DFT results

(101̄0)-oriented GaVC₂ surface in P6₃mc, slab thickness = 8.6 Å; DFT-PBE; average nearest-neighbor distance: 1.895 angstrom; separation of the film's two opposite outermost atomic planes: 7.684 angstrom; minimum interatomic distance: 1.723 angstrom
TaGe₂, thin (0001)-oriented layer, around 11 angstroms thick, outermost germanium swapped out for silicon; DFT-PBEsol; average nearest-neighbor distance: 2.583 angstrom; distance between the outermost atomic planes: 9.179 angstrom; distance from a substituted site to the nearest host atom in the film: 2.688 angstrom